1. monoclinic HfO2 (P2_1/c), Hf-site La complexed with the O vacancy: DFT (r2SCAN) (remark: at or just beyond a band edge in HSE06) triple acceptor level (2−/3−) above E_v 4.89 eV
2. BaGe2O5 (Cmce), Ba vacancy: r²SCAN with HSE06 band edges no-phonon line energy for electron trapping by the defect in charge state -1 2.44 eV, structural relaxation energy after a defect of charge -1 captures an electron 1.30 eV, average phonon energy ⟨ħω⟩ for electron trapping at a defect of charge -1 55 meV, S (Huang–Rhys, lower bound) for e⁻ capture at q = -1 23.8, classical ΔE_b for nonradiative electron capture at charge -1 0.25 eV, photoluminescence peak energy for radiative recombination of a conduction-band electron with the defect in charge state -1 1.14 eV